First-principles data

* orthorhombic Zr₂TiN [Immm]: GGA-PBEsol (remark: without LO-TO splitting) top zone-centre optical mode 643 cm^-1
* CsLiCu2Br4 [I222], +1% uniaxial strain along [100]: vdW-DF3-opt1 total energy per atom referenced to zero strain 0.093 meV per atom, uniaxial stress (tension positive) 0.158 GPa
* Mg3NiO4 [Pm-3m], +3% uniaxial strain along [110]: DD-RSH-CAM magnetization M 0.00 μB per atom
* rhombohedral Tl₃PS₃ [R3m]: GLLB-SC electron effective mass m* 0.60 mₑ
* 2H-AuAlO₂: rSCAN (remark: doubtful: it includes the strain energy of another functional's geometry) ΔE_f -2.07 eV/atom
* LiCo2IO6 [R3]: HSE06 hybrid DFT calculated density 5.923 g/cm3, mean distance to the closest neighbouring atom 1.935 angstrom, cell length a 5.130 angstrom, cell parameter along the c axis 12.83 angstrom, average of the 6 shortest interatomic distances from the Co site 1.912 angstrom
* Sn3SiGe [R3m]: optB88-vdW ΔE_f 0.10 eV/atom
* rhombohedral In₂Au₃Sb₅ [R3m]: r2SCAN meta-GGA density of electronic states g(E) within roughly 0.2 eV on either side of the Fermi level 0.569 states/eV per atom